Calculated properties

r²SCAN+rVV10 run on Ge2TeSe4S2 in C2, -3% uniaxial strain along [010] finished: maximum first-shell Se–neighbour separation r_max = 2.773 Å, mean ε_trans = 0.880 %
r²SCAN+D3(BJ) run on HfSnPt2Se8 in P2/m, -1.2% uniaxial strain along [100] finished: maximum first-shell Se–neighbour separation r_max = 2.692 Å, mean ε_trans = 0.344 %
DFT-r2SCAN run on orthorhombic ZnHg2SeTe2 in No. 44, at 4.5 gigapascals finished: maximum first-shell Se–neighbour separation r_max = 2.631 Å, volume strain ε_V = -7.709 %
DFT-r2SCAN run on orthorhombic BaSeBr in No. 71 finished: maximum first-shell Se–neighbour separation r_max = 2.403 Å